1. Be₄Ac₃YO₁₀ [P1, No. 1]: HSE06 hybrid DFT computed band-gap energy 5.92 eV
2. Ba2ZnS2F2 [P-4m2]: HSE06 hybrid DFT magnetization M 0.00 Bohr magnetons per atom
3. ScZr7Ru [R3]: r2SCAN meta-GGA heat of formation -0.13 eV per atom
4. Zn2SiS2 [R3m]: r²SCAN, from the elastic constants polycrystalline longitudinal sound velocity 5.99 km/s, vt (polycrystal) 3.31 km/s, elastic Debye temperature 402 K
5. (101̄2) CdAg₄Ba surface [P6/mmm, No. 191]: GGA-PBEsol specific surface energy 0.62 J/m^2
6. ThNaS₂ [R3̄m, No. 166]: r²SCAN+rVV10 heat of formation -1.87 eV per atom
7. Nb₃TaMgLi₂O₈ [R3̄m, No. 166], gap: G0W0: the Bethe-Salpeter equation (on r²SCAN's bands) Eb^BSE (lowest singlet exciton) 0.224 eV, splitting between the lowest singlet exciton and the first bright exciton 4.0 meV, offset above S1 of the lowest singlet exciton that is not optically dark 4 meV, total oscillator strength of the lowest bright exciton 1.85 per nm³, first bright exciton's oscillator strength in its most strongly absorbed polarisation 2.8 per nm³
8. lead niobate (PbNb₂O₆) [Pbcn, No. 60]: GGA-PBEsol B0 103 GPa
9. Ru₆Mn₂N [P3̄m1, No. 164]: r2SCAN meta-GGA E_hull (compound itself excluded from the hull) 42 meV atom⁻¹, electronic density of states at the Fermi level N(EF) 0.69 per eV per atom
10. PdLi₂ [R3̄m, No. 166]: rev-vdW-DF2 magnetization M 0.00 Bohr magnetons per atom
11. (0001) Hf₂CBr₂ surface [P3̄m1, No. 164]: r²SCAN+D4 specific surface energy 0.11 J/m^2
12. (101̄4) PdFe₂MgO₆ surface [R3, No. 146]: r²SCAN+U (remark: may be polar) specific surface energy 1.55 J/m^2
13. Ga₅Cu₃La₂ [P4mm, No. 99]: r2SCAN meta-GGA B0 88 GPa
14. ScFeBi₂O₆ [P2₁, No. 4]: r²SCAN+U B0 93 GPa
15. Re₂TaTi [P4/mmm, No. 123]: r2SCAN meta-GGA rigidity modulus 127 GPa, Young's modulus E 330 GPa
16. (331) OsBa₂H₆ surface [Fm3̄m, No. 225]: r2SCAN meta-GGA specific surface energy 0.58 J/m^2